Simulation summary

Formula  Symmetry  System  Method  Remark  Result
magnesium hafnium nitride MgHf3N4  Pm-3m  -  GGA-PBEsol  -  density of states within about 0.4 eV of the Fermi level 0.175 states/eV per atom
anti-ThCr2Si2-type BiLa2O2  -  Mg-for-Bi substitution (Mg(Bi)), 11.1% Mg  GGA-PBEsol  doubtful: the k-mesh, or the interpolation on it, may be too coarse  density of states within about 0.4 eV of the Fermi level 0.179 states/eV per atom
CaAgAl6 intermetallic  P4/mmm  neutral Ag on the Ca site (Ag(Ca)), 32-atom cell  LDA  -  density of states within about 0.4 eV of the Fermi level 0.317 states/eV per atom
Mg2RuGa3 intermetallic  R-3m  -  LDA  -  density of states within about 0.4 eV of the Fermi level 0.398 states/eV per atom
V3WSeTe7  R3m  neutral W on the Te site (W(Te)) (site 6 of 7), 36-atom cell  rVV10  -  density of states within about 0.4 eV of the Fermi level 0.489 states/eV per atom; spin polarisation near the Fermi level -9.06 %; net spin moment of the cell 6.683 μB; largest spin moment on one atom 1.001 μB
hafnium tin telluride HfSnTe4  P3m1  I-for-Te substitution (I(Te)) (site 3 of 4), 1 in 16  rev-vdW-DF2  -  density of states within about 0.4 eV of the Fermi level 0.457 states/eV per atom
FePt4Ni3 intermetallic  P4mm  -  vdW-DF2  -  density of states within about 0.4 eV of the Fermi level 1.196 states/eV per atom; spin polarisation near the Fermi level -37.90 %; largest spin moment on one atom 3.016 μB
Mg4Pt2Ag  R-3m  neutral Ag vacancy, 28-atom cell  GGA-PBEsol  -  density of states within about 0.4 eV of the Fermi level 0.331 states/eV per atom
Sc2MoAl3  R-3m  neutral Sc-on-Al antisite, 24-atom cell  MS-B86bl  -  density of states within about 0.4 eV of the Fermi level 0.780 states/eV per atom
HfZr4Se7Te3  P3m1  neutral Se vacancy (site 2 of 7), 45-atom cell  HSE06+D3(BJ)  -  density of states within about 0.4 eV of the Fermi level 0.256 states/eV per atom
scandium rhodium phosphide Sc3Rh7P4  C2/m  -  GGA-PBEsol  -  density of states within about 0.4 eV of the Fermi level 0.533 states/eV per atom
barium vanadium phosphide BaV2P2  I4/mmm  -  HSE03  -  density of states within about 0.4 eV of the Fermi level 0.533 states/eV per atom
TaPt2SSe5  Cm  -  LDA  -  density of states within about 0.4 eV of the Fermi level 0.447 states/eV per atom
lanthanum palladium silver antimonide La2PdAgSb4  P-4m2  -  HSE06  -  density of states within about 0.4 eV of the Fermi level 0.409 states/eV per atom
TiPtNi3Al5 intermetallic  P1  neutral Ni-site vacancy (V(Ni)) (next to 8 Al, 2 Ni and 2 Pt), 30-atom cell  r2SCAN+rVV10  -  density of states within about 0.4 eV of the Fermi level 0.457 states/eV per atom
La2Rh4Ge3Si  P-4m2  Ag substituting for Rh (site 1 of 3), 1 in 16  WC  -  density of states within about 0.4 eV of the Fermi level 0.649 states/eV per atom
D024 Pt3Ti  -  Cu-for-Ti substitution (Cu(Ti)) (site 2 of 2), 1 in 8  GGA-PBEsol  -  density of states within about 0.4 eV of the Fermi level 0.536 states/eV per atom
InZr4C2Se  P-6m2  neutral Zr-site vacancy (V(Zr)) (site 2 of 2), 32-atom cell  MGGAC  -  density of states within about 0.4 eV of the Fermi level 0.337 states/eV per atom
Pt3VSe6Te2  P-3m1  Bi-for-Pt substitution (Bi(Pt)) (next to 6 Te), 1 in 9  r2SCAN+rVV10  -  density of states within about 0.4 eV of the Fermi level 0.364 states/eV per atom; spin polarisation near the Fermi level 52.81 %; net spin moment of the cell 3.917 μB; largest spin moment on one atom 1.698 μB
Cu2HgGeSe2Te2  C2  Tl substituting for Hg, 1 in 4  GGA-PBEsol  -  density of states within about 0.4 eV of the Fermi level 0.150 states/eV per atom
Ti2Al2Hf2C5  R-3m  neutral Hf-on-Al antisite, 33-atom cell  r²SCAN  -  density of states within about 0.4 eV of the Fermi level 0.296 states/eV per atom
TiCo2Pt intermetallic  P42/mmc  neutral Co-site vacancy (V(Co)) (site 2 of 2), 32-atom cell  r²SCAN  doubtful  density of states within about 0.4 eV of the Fermi level 0.508 states/eV per atom; spin polarisation near the Fermi level -76.09 %; net spin moment of the cell 13.28 μB; largest spin moment on one atom 1.518 μB
scandium hafnium nitride ScHfN2  R-3m  neutral Sc-site vacancy (V(Sc)), 28-atom cell  OFR2  -  density of states within about 0.4 eV of the Fermi level 0.198 states/eV per atom
NbWIr3Co3 intermetallic  Amm2  -  r2SCAN+rVV10  -  density of states within about 0.4 eV of the Fermi level 0.539 states/eV per atom; spin polarisation near the Fermi level -21.82 %; largest spin moment on one atom 1.325 μB
Ni5AuCo2 intermetallic  I4/mmm  -  GGA-PBEsol  -  density of states within about 0.4 eV of the Fermi level 1.414 states/eV per atom; spin polarisation near the Fermi level -74.66 %; largest spin moment on one atom 1.735 μB
Ir2Zn2Ga intermetallic  P4/mbm  -  HSE06  -  density of states within about 0.4 eV of the Fermi level 0.198 states/eV per atom
Lu4Te2SeS  P2/m  -  HSEsol  -  density of states within about 0.4 eV of the Fermi level 0.299 states/eV per atom
ordered Si0.5Ge0.3125Sn0.1875  P1  -  GGA-PBEsol  -  density of states within about 0.4 eV of the Fermi level 0.126 states/eV per atom
RhBiS2  R-3m  Se substituting for S, 1 in 14  GGA-PBEsol  -  density of states within about 0.4 eV of the Fermi level 0.269 states/eV per atom
Pd7MgSb2As2  C2/m  -  HSE03  -  density of states within about 0.4 eV of the Fermi level 0.381 states/eV per atom
6R-TaS2  -  -  vdW-DF2  -  density of states within about 0.4 eV of the Fermi level 0.604 states/eV per atom
V3Au2 intermetallic  I4/mmm  neutral Au-site vacancy (v(Au)), 25-atom cell  rVV10  -  density of states within about 0.4 eV of the Fermi level 0.903 states/eV per atom